According to RPA@r2SCAN, HgSiS (Pmn21) (remark: doubtful: it includes the strain energy of another functional's geometry) has a formation enthalpy of -0.05 eV atom⁻¹.